Compound & Case & Theory & Remark & Result \\
\hline
isolated system of one neutral hafnium atom and one neutral rhenium atom & lowest state found, head-on (180° c.m. scattering), c.m. energies & scalar-relativistic PBE0 & not checked against measurements & distance of closest approach (at 300 eV) 0.972 Å; distance of closest approach (at 1000 eV) 0.753 Å; distance of closest approach (at 3000 eV) 0.575 Å \\
isolated system of one neutral boron atom and one neutral scandium atom & lowest state found, head-on (180° c.m. scattering), c.m. energies & scalar-relativistic r2SCAN & not checked against measurements & distance of closest approach (at 1000 eV) 0.3044 Å; distance of closest approach (at 3000 eV) 0.1793 Å \\
isolated system of one neutral potassium atom and one neutral lutetium atom & lowest state found, head-on (180° c.m. scattering), c.m. energies & scalar-relativistic r2SCAN & not checked against measurements & distance of closest approach (at 1000 eV) 0.595 Å; distance of closest approach (at 3000 eV) 0.4247 Å \\
isolated system of one neutral chlorine atom and one neutral titanium atom & lowest state found, head-on (180° c.m. scattering), c.m. energies & scalar-relativistic ωB97M-V & not checked against measurements & distance of closest approach (at 1 eV) 1.640 Å; distance of closest approach (at 3 eV) 1.575 Å; distance of closest approach (at 10 eV) 1.428 Å; distance of closest approach (at 30 eV) 1.215 Å; distance of closest approach (at 100 eV) 0.933 Å; distance of closest approach (at 300 eV) 0.708 Å \\
isolated system of one neutral selenium atom and one neutral yttrium atom & lowest state found, head-on (180° c.m. scattering), c.m. energies & scalar-relativistic r2SCAN & not checked against measurements & distance of closest approach (at 1000 eV) 0.621 Å; distance of closest approach (at 3000 eV) 0.4409 Å \\
isolated system of one neutral aluminum atom and one neutral phosphorus atom & lowest state found, head-on (180° c.m. scattering), c.m. energies & scalar-relativistic ωB97M-V & not checked against measurements & distance of closest approach (at 1 eV) 1.680 Å; distance of closest approach (at 3 eV) 1.581 Å; distance of closest approach (at 10 eV) 1.394 Å; distance of closest approach (at 30 eV) 1.141 Å; distance of closest approach (at 100 eV) 0.833 Å; distance of closest approach (at 300 eV) 0.605 Å \\
an isolated pair of neutral Sc and Sr atoms & lowest electronic state found, head-on collision, by centre-of-mass energy & scalar-relativistic Hartree-Fock & not checked against measurements & distance of closest approach (at 1000 eV) 0.562 Å; distance of closest approach (at 3000 eV) 0.3861 Å \\
an isolated pair of neutral S and Nb atoms & lowest electronic state found, head-on collision, by centre-of-mass energy & scalar-relativistic MP2 & not checked against measurements & distance of closest approach (at 1000 eV) 0.535 Å; distance of closest approach (at 3000 eV) 0.3639 Å \\
isolated system of one neutral lithium atom and one neutral sulfur atom & lowest state found, head-on (180° c.m. scattering), c.m. energies & scalar-relativistic LDA & not checked against measurements & distance of closest approach (at 1 eV) 1.392 Å; distance of closest approach (at 3 eV) 1.302 Å; distance of closest approach (at 10 eV) 1.107 Å; distance of closest approach (at 30 eV) 0.836 Å; distance of closest approach (at 100 eV) 0.582 Å; distance of closest approach (at 300 eV) 0.397 Å \\
isolated system of one neutral bromine atom and one neutral palladium atom & lowest state found, head-on (180° c.m. scattering), c.m. energies & scalar-relativistic PBE0 & not checked against measurements & distance of closest approach (at 1 eV) 1.828 Å; distance of closest approach (at 3 eV) 1.744 Å; distance of closest approach (at 10 eV) 1.580 Å; distance of closest approach (at 30 eV) 1.373 Å; distance of closest approach (at 100 eV) 1.122 Å; distance of closest approach (at 300 eV) 0.896 Å \\
isolated system of one neutral rhodium atom and one neutral hafnium atom & lowest state found, head-on (180° c.m. scattering), c.m. energies & scalar-relativistic CCSD(T) & not checked against measurements; less sure, as one determinant describes the pair poorly & distance of closest approach (at 3000 eV) 0.526 Å \\
isolated system of one neutral bromine atom and one neutral tin atom & lowest state found, head-on (180° c.m. scattering), c.m. energies & scalar-relativistic ωB97M-V & not checked against measurements & distance of closest approach (at 1 eV) 1.919 Å; distance of closest approach (at 3 eV) 1.845 Å; distance of closest approach (at 10 eV) 1.680 Å; distance of closest approach (at 30 eV) 1.457 Å; distance of closest approach (at 100 eV) 1.166 Å; distance of closest approach (at 300 eV) 0.918 Å \\